RPBE//rev-vdW-DF2 gives CH$_{3}$CH(CH$_{3}$)O-covered Si/Ti-terminated C54-TiSi$_{2}$(131) (a < b < c setting) (in-plane cell area 1.11 nm²) (remark: not checked against measurements) a Ē_f per adsorbate (θ = 0.9 nm⁻², zero of energy: CH$_{4}$(g), H$_{2}$O(g), H$_{2}$(g)) of 1.30 eV, a Ē_f per adsorbate (θ = 1.8 nm⁻², zero of energy: CH$_{4}$(g), H$_{2}$O(g), H$_{2}$(g)) of 1.32 eV, a Ē_f per adsorbate (θ = 2.7 nm⁻², zero of energy: CH$_{4}$(g), H$_{2}$O(g), H$_{2}$(g)) of 1.32 eV, a Ē_f per adsorbate (θ = 3.6 nm⁻², zero of energy: CH$_{4}$(g), H$_{2}$O(g), H$_{2}$(g)) of 1.65 eV, a Ē_f per adsorbate (θ = 4.5 nm⁻², zero of energy: CH$_{4}$(g), H$_{2}$O(g), H$_{2}$(g)) of 2.00 eV and a Ē_f per adsorbate (θ = 5.4 nm⁻², zero of energy: CH$_{4}$(g), H$_{2}$O(g), H$_{2}$(g)) of 2.51 eV.

RPBE//rev-vdW-DF2 gives an adlayer of atomic Al on Mo(321) (1.11 nm² cell) (remark: not checked against measurements) an average formation energy per adsorbed species at 0.9 per square nanometre, referred to solid aluminum of -1.10 eV, an average formation energy per adsorbed species at 5.4 per square nanometre, referred to solid aluminum of -1.34 eV, an average formation energy per adsorbed species at 10.8 per square nanometre, referred to solid aluminum of -1.06 eV and an average formation energy per adsorbed species at 16.2 per square nanometre, referred to solid aluminum of -0.73 eV.

rev-vdW-DF2 gives an acetylacetonate (acac) adlayer on Ru(10$\bar{1}$1) (1.59 nm² cell, acac: acetylacetonate) (remark: not checked against measurements; a forced packing, past saturation) a Ē_f per adsorbate (θ = 4.4 nm⁻², zero of energy: CH$_{4}$(g), H$_{2}$O(g), H$_{2}$(g)) of 4.53 eV.

RPBE//rev-vdW-DF2 predicts that an adlayer of SiCl on Co/Si-terminated CoSi2(110) (1.21 nm² cell) (remark: not checked against measurements; lies above a mixture of thinner and denser layers in rev-vdW-DF2) has a Ē_f per adsorbate (θ = 3.3 nm⁻², zero of energy: SiH$_{4}$(g), HCl(g), H$_{2}$(g)) of -1.19 eV, a Ē_f per adsorbate (θ = 4.9 nm⁻², zero of energy: SiH$_{4}$(g), HCl(g), H$_{2}$(g)) of -1.13 eV and a Ē_f per adsorbate (θ = 8.2 nm⁻², zero of energy: SiH$_{4}$(g), HCl(g), H$_{2}$(g)) of -0.98 eV.

r2SCAN+rVV10//rev-vdW-DF2 gives C/MoSi$_{2}$(110) (atomic adlayer, tetragonal substrate, Mo/Si termination) (in-plane cell area 1.25 nm²) (remark: not checked against measurements; the surface itself rearranges; lies above a mixture of thinner and denser layers in rev-vdW-DF2; may be far too high, as forms that rebuild the surface were set aside) a mean reaction energy per adsorbate for forming the adlayer from CH$_{4}$(g) and H$_{2}$(g), at 8.0 nm⁻² of 2.69 eV.

RPBE//rev-vdW-DF2 gives the N* adlayer on NiSi(010) (Ni/Si termination, b < a < c) (in-plane cell area 1.16 nm²) (remark: not checked against measurements; the surface itself rearranges; lies above a mixture of thinner and denser layers in rev-vdW-DF2) an adlayer formation energy per adsorbate at 14.7/nm², with gas-phase N$_{2}$ as the reference state of 0.17 eV.